According to ωB97X-D3(BJ), the gas-phase protonolysis TS for Sn(OH)3Cl + H2O → Sn(OH)4 + HCl (on the singlet surface) has a forming H–Cl bond length of 1.47 angstrom and a MBO(H···Cl) for the bond being formed of 0.62.

According to ωB97X-D3(BJ), the transition state for the protolysis reaction PtCl2(CO)2 + (CH3)2NNH2 → Pt(CH3N(CH3)NH)Cl(CO)2 + HCl in the gas phase (on the singlet surface) has a forming H–Cl bond length of 1.36 angstrom and a MBO(H···Cl) for the bond being formed of 0.80.